First-principles data

## O vacancy with 2 Al substituting for 2 neighboring Hf near the a-HfO2/a-InGaZn4O7 interface, within non-crystalline HfO2, 0.2 Å from interface no. 1
HISS results
remark: one site in one model; the defect moves or rebonds away from this site; a lower structure may be missing; includes a wider rearrangement of the stack; a hybrid's energy for a metal is a doubtful reference; not checked against measurements
passivation reaction energy (negative if exothermic) exchanging atoms with fcc Al and hcp Hf (Fermi level at mid-gap of amorphous InGaZn4O7): 8.61 eV